DFT results

formula	space group	case	measured	method	theoretical smallest direct gap [eV]
InAuHf	F-43m, #216	+2% biaxial strain in the (001) plane	-	MS0	0.890
ZnSe	P3m1	+3% biaxial strain in the (0001) plane, other dimensions held	unstrained ZnSe (F-43m): band gap = 2.67 eV (300 K, direct)	r²SCAN	1.590